Simulation summary

- amorphous InGaZnO4 of low density (4.75 g/cm³), In atom (with a share of the trapped electrons; neighbours O at 2.12, 2.15, 2.18 and 2.32 Å; nearest metal Ga at 2.81 Å; 1.89 Å from the defect) at an O vacancy (charge 0; the missing O was bonded to 1 In and 2 Ga; nearest metals Ga at 1.5 Å, In at 1.9 Å, Ga at 2.7 Å, Zn at 3.2 Å and Zn at 3.3 Å): r2SCAN ΔSCF (remark: not checked against measurements; a learned potential made the glass) In 3d core-level shift (CLS) from the mean In binding energy in the pristine film -0.25 eV